DFT results

low-density non-crystalline InGaZnO4 (mass density 5.24 g/cm³), O atom (bonded to 2 In and 2 Zn; 3.67 Å from the defect) (the lower in coupling of 2 such) at interstitial H (charge +1; as a hydroxyl; nearest metals Zn at 2.5 Å, Zn at 2.5 Å, In at 2.8 Å, In at 2.8 Å and Ga at 2.9 Å)
functional: HSE06 on r2SCAN geometries
remark: such values missed their lab check; a learned potential made the glass; includes a lasting rearrangement of the glass
nuclear quadrupole coupling constant C_Q of ¹⁷O: 1.01 MHz